crystal  space group  system  theory  remark  m_e* [mₑ]
gallium aluminum nitride (GaAlN2)  No. 156  +2% uniaxial strain along [1-100]  DFT-PBE  -  0.23
Sr2GaSbO6  Fm-3m  -  DFT-PBE  -  0.17
indium aluminum arsenide (InAl2As3)  No. 156  -  DFT-PBEsol  -  0.07
KSrZrNbO6  P4/nmm  +2.25% biaxial strain in the (001) plane  DFT-r2SCAN  doubtful  0.48